First-principles data

Task: estimate the rev-vdW-DF2 result for decomposition of adsorbed CH3C(O)2CC(CH)O to adsorbed CH3C(O)O and adsorbed CHC(C)O on the Ru(10-15) surface (remark: this method missed its lab check).
Answer: activation barrier from the adsorbed reactant 0.73 eV

Task: estimate the DFT-HSE06 result for the P_Si–N_O complex in alpha-quartz silica (energetically preferred configuration in each charge state) (remark: the supercell may bias an open shell's anisotropy; not checked against measurements).
Answer: slope of the formation energy with tensile biaxial strain in the (001) plane (charge +1, Fermi level at the valence band top) 42 meV/%, slope of the formation energy with tensile strain under uniaxial stress along [100] (charge +1, Fermi level at the valence band top, minimum over orientations) 5 meV/% and slope of the formation energy with tensile strain under uniaxial stress along [100] (charge +1, Fermi level at the valence band top, maximum over orientations) 37 meV/%